{"formula": "MoOsIr", "sg": "P21/m", "xc": "r2SCAN", "−ΔE for reaction with Fe(s) [eV atom⁻¹]": 0.03}